At the r²SCAN+rVV10 level, the etch step (*O)3SiF + HF(g) → (*O)2SiF2 + *OH (HF breaking the Si-O back bond) on amorphous SiO2 with 1.4 free OH per nm² (at the Si that starts bonded to F at 1.58, O at 1.63, O at 1.63 and O at 1.65 Å, whose 1.65 Å bond breaks, 1.45 nm² cell) (remark: not checked against measurements; one patch of a glass that a learned potential made; one site of one small amorphous model; the surface is metastable, as it has a lower form) shows an E_ads of the reactant (negative if bound) of -0.63 eV.

According to r²SCAN+rVV10, the reaction Ge2H6(g) → GeH3* + GeH3* (dissociative adsorption) at two neighbouring rebonded atoms at a step's foot (bare Si and bare Si) on H-covered Si(001)-(2×1) with rebonded SB step edges, apart from the reacting sites (4.73 nm² slab cell) (remark: not checked against measurements) has a reactant adsorption energy (negative if bound) of -0.42 eV and an energy of the product at the best site found, relative to the separated reactants of -2.73 eV.